Mg2HgO3 [Cmcm] | PET-OMat-S (machine-learned potential) | lowest optical phonon at the zone centre (negative if imaginary) -65.41 cm⁻¹
LaTiO [P4/nmm] | rVV10 | lowest optical phonon at the zone centre (negative if imaginary) 83.81 cm⁻¹